First-principles data

With r2SCAN+rVV10//rev-vdW-DF2, we obtain for Al-precovered Mo(321) (5.4 Al per nm²) with adsorbed MoO₂I₂ (1.11 nm² cell) (remark: the same calculation in rev-vdW-DF2 missed its lab check on clean surfaces; it may split as it lands; the clean surface was searched harder than the layer) an adsorption energy difference from the bare surface (positive if weaker) of 1.55 eV.